The reaction O-WF5* + H2O2 → O-WF4(OOH)* + HF (co-reactant's ligand exchange; following O-H* + WF6 → O-WF5* + HF; the grafted W is bonded to one O of the surface) on α-cristobalite SiO2(101) with 4.9 single silanols per nm² (1.63 nm² cell) was studied in HSE06-D3(BJ)//r2SCAN+rVV10 (remark: r2SCAN+rVV10 missed its lab check on barriers; a lower path may exist), where its activation barrier (from the adsorbed state) equals 1.05 eV, its transition-state energy (relative to the separated reactants) equals 0.32 eV, its reverse barrier (from the adsorbed products) equals 0.03 eV and its overall barrier (largest rise from any state to a later one, desorption included) equals 1.05 eV.